Crystal  System  Functional  Remark  73Ge isotropic hyperfine interaction at the main spin-bearing atom, charge state -3 [MHz]
missing Ge atom close to the GeO2/Ge(001) heterointerface  depth 3.5 Å in Ge (interface 1), site coordinated by 4 Ge  hybrid DFT (HSE06)  one site in one model; this method missed its lab check  -187.6